First-principles data

With PBE0-D3(BJ), we obtain for the gas-phase reaction CH3N(CH3)CH2CHNCH3 → CH3NCHCH2 + N(CH3)2 (remark: not checked against measurements) a reaction enthalpy ΔrH at T = 298 K of 261.2 kJ mol⁻¹ and an entropy of reaction at 298 K and 1 bar of 193 J/(mol K).
With r2SCAN+rVV10//PBE0-D3(BJ), we obtain for the gas-phase reaction WOI2 → WOI + I (remark: not checked against measurements) a reaction enthalpy ΔrH at T = 298 K of 324.8 kJ mol⁻¹.
Calculations on the gas-phase reaction Ru(acac)3 → Ru(acac)2(CH3) + CH3C(O)CHCO (acac: acetylacetonate) with ωB97M-V//PBE0-D3(BJ) (remark: not checked against measurements) yield a reaction enthalpy ΔrH at T = 298 K of 238.2 kJ mol⁻¹.
Calculations on the gas-phase reaction AlH2(iPr-amd) → AlH2(CH3) + CH3CH(CH3)NC(CH3)NCHCH3 (iPr-amd: N,N'-diisopropylacetamidinate) with optB88-vdW//PBE0-D3(BJ) (remark: the same calculation in ωB97M-V missed its lab check) yield a reaction enthalpy ΔrH at T = 298 K of 259.7 kJ mol⁻¹.
Calculations on the gas-phase reaction RuO4 → RuO2 + O2 with rev-vdW-DF2//PBE0-D3(BJ) (remark: not checked against measurements) yield a reaction enthalpy ΔrH at T = 298 K of 419.9 kJ mol⁻¹.
Calculations on the gas-phase reaction Al(NEtMe)3 → AlH(NEtMe)2 + MeN=CHMe with ωB97M-V//PBE0-D3(BJ) (remark: not checked against measurements) yield a reaction enthalpy ΔHr at T = 298 K of 144.3 kJ mol⁻¹, a ΔGr at 298 K and 1 bar of 91 kJ mol⁻¹, a ΔGr at 500 K and 1 bar of 53 kJ mol⁻¹ and a ΔGr at 700 K and 1 bar of 15 kJ mol⁻¹.
With CCSD(T)//PBE0-D3(BJ), we obtain for the gas-phase reaction MoOCl4 → MoOCl3 + Cl a reaction enthalpy ΔrH at T = 298 K of 191.8 kJ mol⁻¹.
Calculations on the gas-phase reaction SnCl4 + H2O → SnCl3(OH) + HCl with ωB97M-V//PBE0-D3(BJ) (remark: not checked against measurements) yield a reaction enthalpy ΔHr at T = 298 K of 54.8 kJ mol⁻¹, a ΔGr at 298 K and 1 bar of 46 kJ mol⁻¹, a ΔGr at 500 K and 1 bar of 41 kJ mol⁻¹ and a ΔGr at 700 K and 1 bar of 35 kJ mol⁻¹.
With r2SCAN+rVV10//PBE0-D3(BJ), we obtain for the gas-phase reaction CH2CHCHCH2 → CH2CCCH2 + H2 (remark: not checked against measurements) a reaction enthalpy ΔrH at T = 298 K of 199.2 kJ mol⁻¹.
Calculations on the addition reaction RuO4 + H2O → RuO3(OH)2 in the gas phase with PBE0-D3(BJ)//ωB97X-D3(BJ) (remark: not checked against measurements; a species has a lower, rearranged form) yield an enthalpy change of the reaction at 298 K of 99.8 kJ mol⁻¹.
Calculations on the gas-phase oxidative addition RhCp + H2 → RhH2Cp with PW6B95-D3(BJ)//ωB97X-D3(BJ) (remark: the same calculation in ωB97M-V missed its lab check on transition metals' reaction enthalpies) yield an enthalpy change of the reaction at 298 K of -101.7 kJ mol⁻¹.
With r2SCAN-D4//PBE0-D3(BJ), we obtain for the gas-phase reaction Al(CH3CH2CH2CH2)(CH3)2 → AlH(CH3)2 + CH3CH2CHCH2 (remark: the same calculation in ωB97M-V missed its lab check) a reaction enthalpy ΔrH at T = 298 K of 120.9 kJ mol⁻¹.
With rev-vdW-DF2//PBE0-D3(BJ), we obtain for the gas-phase reaction CF2CCHCCF → CFCCHCCF + F (remark: not checked against measurements) a reaction enthalpy ΔrH at T = 298 K of 481.7 kJ mol⁻¹.
Calculations on the gas-phase reaction Sc(OEt)3 + NH3 → Sc(NH2)(OEt)2 + EtOH with r2SCAN-D4//PBE0-D3(BJ) (remark: not checked against measurements) yield a reaction enthalpy ΔHr at T = 298 K of 75.3 kJ mol⁻¹.
With CCSD(T)//PBE0-D3(BJ), we obtain for the gas-phase reaction RhCl(CO)2 + NH3 → Rh(NH2)(CO)2 + HCl (remark: not checked against measurements) a reaction enthalpy ΔHr at T = 298 K of 76.4 kJ mol⁻¹.
With CCSD(T)//PBE0-D3(BJ), we obtain for the gas-phase reaction Al(C2H5)2Br → Al(C2H5)2 + Br (remark: not checked against measurements) a reaction enthalpy ΔrH at T = 298 K of 445.4 kJ mol⁻¹.
With ωB97M-V//ωB97X-D3(BJ), we obtain for the gas-phase abstraction Co(tmeda)Cl2 + CH3 → Co(tmeda)Cl + CH3Cl (tmeda: tetramethylethylenediamine) (remark: this method missed its lab check on transition metals' reaction enthalpies) an enthalpy change of the reaction at 298 K of 54.8 kJ mol⁻¹, a ΔGr at 1 bar and 100 °C of 48.4 kJ mol⁻¹, a ΔGr at 1 bar and 200 °C of 47.4 kJ mol⁻¹, a ΔGr at 1 bar and 300 °C of 46.7 kJ mol⁻¹ and a ΔGr at 1 bar and 400 °C of 46.2 kJ mol⁻¹.
Calculations on the gas-phase reaction Mo(O)Et4 → Mo(O)HEt3 + C2H4 with CCSD(T)//PBE0-D3(BJ) (remark: not checked against measurements) yield a reaction enthalpy ΔHr at T = 298 K of 72.2 kJ mol⁻¹.
With PW6B95-D3(BJ)//ωB97X-D3(BJ), we obtain for AlH(CH3)2 + SiH2Cl2 → Al(CH3)2Cl + SiH3Cl (gas-phase ligand exchange) (remark: not checked against measurements) an enthalpy change of the reaction at 298 K of -78.7 kJ mol⁻¹.
Calculations on the gas-phase reaction MoCl5 → MoCl4 + Cl with ωB97M(2)//PBE0-D3(BJ) yield a reaction enthalpy ΔrH at T = 298 K of 185.4 kJ mol⁻¹.
Calculations on the gas-phase reaction AsH2(iBu) → AsH + isobutane with PBE0-D3(BJ) (remark: not checked against measurements) yield a reaction enthalpy ΔHr at T = 298 K of 124.1 kJ mol⁻¹ and an entropy of reaction at 298 K and 1 bar of 136 J/(mol K).
With r2SCAN-D4//ωB97X-D3(BJ), we obtain for the reaction ZnCl2(g) + SiH2Cl2(g) → Zn(SiHCl2)Cl(g) + HCl(g) (remark: not checked against measurements) an enthalpy change of the reaction at 298 K of 90.2 kJ mol⁻¹.
Calculations on the gas-phase reaction TiCp(OiPr)3 → TiCpH(OiPr)2 + Me2CO with r2SCAN-D4//PBE0-D3(BJ) (remark: not checked against measurements) yield a reaction enthalpy ΔHr at T = 298 K of 185.0 kJ mol⁻¹.
With ωB97M(2)//PBE0-D3(BJ), we obtain for the gas-phase reaction CoHBr → Co + HBr (remark: not checked against measurements) a reaction enthalpy ΔHr at T = 298 K of 201.9 kJ mol⁻¹.
Calculations on the gas-phase reaction Zr(N(CH3)2)4 → Zr(CH3NCH2)(N(CH3)2)2 + HN(CH3)2 with ωB97M(2)//PBE0-D3(BJ) (remark: not checked against measurements) yield a reaction enthalpy ΔrH at T = 298 K of 230.6 kJ mol⁻¹.
With r2SCAN-D4//ωB97X-D3(BJ), we obtain for the gas-phase abstraction Ru(dmbd)(CO)3 + Cl → Ru(CH3C(CH2)C(CH2)CH2)(CO)3 + HCl (dmbd: 2,3-dimethylbutadiene) (remark: the same calculation in ωB97M-V missed its lab check on transition metals' reaction enthalpies) an enthalpy change of the reaction at 298 K of -60.5 kJ mol⁻¹.
Calculations on the gas-phase reaction Ru(C6H6)(chd) + Si(O)(OSiH3)3 → Ru(cyclo[CH2CHCHCHCHCH])(C6H6) + Si(OH)(OSiH3)3 (second reactant: a molecular model of a non-bridging oxygen, which is an Si-O radical; surface modeled: silica; chd: 1,3-cyclohexadiene) with r2SCAN-D4//ωB97X-D3(BJ) (remark: not checked against measurements) yield an enthalpy change of the reaction at 298 K of -146.8 kJ mol⁻¹.
Calculations on the gas-phase reaction CoCp(CO) + cyclo[NHSiH2NHSiH2] → CoH(cyclo[NSiH2NHSiH2])Cp(CO) (second reactant: a molecular model of a silazane ring of two Si; surface modeled: silicon nitride) with PW6B95-D3(BJ)//ωB97X-D3(BJ) (remark: not checked against measurements; a structure keeps a stray imaginary mode) yield an enthalpy change of the reaction at 298 K of 52.1 kJ mol⁻¹.
With r2SCAN-D4//ωB97X-D3(BJ), we obtain for the gas-phase ligand exchange SiCl(CH3)3 + AlH3 → SiH(CH3)3 + AlH2Cl (remark: not checked against measurements) an enthalpy change of the reaction at 298 K of -50.9 kJ mol⁻¹.
Calculations on the gas-phase abstraction NbF5 + SiH3 → NbF4 + SiH3F with ωB97M-V//ωB97X-D3(BJ) (remark: this method missed its lab check on transition metals' reaction enthalpies) yield an enthalpy change of the reaction at 298 K of -124.2 kJ mol⁻¹, a ΔGr at 1 bar and 100 °C of -129.8 kJ mol⁻¹, a ΔGr at 1 bar and 200 °C of -131.2 kJ mol⁻¹, a ΔGr at 1 bar and 300 °C of -132.6 kJ mol⁻¹ and a ΔGr at 1 bar and 400 °C of -134.0 kJ mol⁻¹.
With ωB97M(2)//PBE0-D3(BJ), we obtain for the gas-phase reaction CH3CH2CH2CH2CH3 → CH3CH2CH2 + C2H5 a reaction enthalpy ΔrH at T = 298 K of 374.9 kJ mol⁻¹.
With optB88-vdW//PBE0-D3(BJ), we obtain for the gas-phase reaction SiHBr3 → SiBr2 + HBr (remark: not checked against measurements) a reaction enthalpy ΔrH at T = 298 K of 194.8 kJ mol⁻¹.